Calculations on ordered Ta0.5Nb0.5N (Imm2, no. 44) with r2SCAN (remark: doubtful: it includes the strain energy of another functional's geometry) yield an energy relative to the P-6m2 ordering with 25% unlike pairs of 0.972 meV per atom.
Calculations on TaNbC2 (Ama2) with LDA (remark: doubtful: it includes the strain energy of another functional's geometry) yield an energy relative to the P-6m2 ordering with 25% unlike pairs of -0.088 meV per atom.
Calculations on HfWN2 (Ama2) with rSCAN (remark: doubtful: it includes the strain energy of another functional's geometry) yield an energy relative to the P-6m2 ordering with 25% unlike pairs of -103.4 meV per atom.
Calculations on ordered TaAs0.5P0.5 (Pmm2, no. 25) with PET-OMAD-S (machine-learned potential) yield an energy relative to the P-6m2 ordering with 25% unlike pairs of 7.135 meV per atom.